Simulation summary

PBE0 predicts that GaAlSb2 in P-4m2 has a calculated band gap of 1.73 eV.
GGA-PBEsol gives FeCoNi2 in Pmma, no. 51 a formation energy of -0.05 eV atom⁻¹.
GGA-PBE predicts that CrFeZnTl in P4mm, no. 99 (remark: not the ground state) has a mass per unit volume of 9.743 g/cc, an average distance from each atom to its closest neighbor of 2.675 Å, a length of lattice vector a of 3.260 Å and a Tl-site bond length averaged over the 14 nearest neighbours of 3.005 Å.
Stillinger-Weber (force field) predicts that Zn6STe5 in Cm (+2% biaxial strain in the (010) plane) has a cell volume per atom of 27.4 A^3/atom.
GGA-PBE gives YInGeSiO7 in P1 (+2% biaxial strain in the (001) plane) (remark: doubtful) a directionally averaged hole effective mass (harmonic mean) of 2.377 m_e.
GGA-PBE gives RuPtO4 in Cmmm (+1.5% uniaxial strain along [010]) a mean density of states in a window of roughly ±0.2 eV centred on E_F of 0.611 states/eV per atom.
optB88-vdW gives CaSrF4 in R-3m, no. 166 a lowest optical-branch frequency at the BZ center (negative for an imaginary mode) of 115.6 cm-1.
GGA-PBE predicts that Y2GeSiO7 in Pm, no. 6 (+1% (001) biaxial strain) has a cell volume per atom of 13.8 A^3/atom.
PET-MAD-S 1.6 (machine-learned potential) gives TaNiAl2 in I-4m2, no. 119 (uniaxial strain ε = +1% along [110]) a ΔE vs. the undeformed cell of 1.448 meV atom⁻¹ and a uniaxial stress (tension positive) of 3.099 GPa.
MACE-MPA-0 (machine-learned potential) gives CoPd in P-6m2 a cell volume per atom of 13.4 A^3/atom.
GGA-PBE predicts that Sc2BiAlO6 in R3, no. 146 has a calculated direct gap E_g,dir of 2.617 eV.
GGA-PBE gives In4GaP5 in R3m, no. 160 a directionally averaged hole effective mass (harmonic mean) of 0.110 m_e.